Calculated properties

According to DFT (PBE), Sm₂V₁₂AlSi₁₁ (space group P6̄m2) (remark: 4f levels left out) has a computed gap between occupied and unoccupied bands at the sampled k-points (may overestimate the band gap, reported as 0 below 0.1 eV) of 0.00 eV.

At the rSCAN level, a sheet of PdBr2 (on the lattice of NiBr2) shows a density of states N(E) averaged over approximately E_F ± 0.2 eV of 1.685 states/eV per atom.

According to LAK, La₂YAlO₆ (space group P4/mmm) has a computed E_g of 2.4 eV.

According to vdW-DF, Ga₂NP (space group P3m1) has a formation energy per atom of -0.2 eV/atom.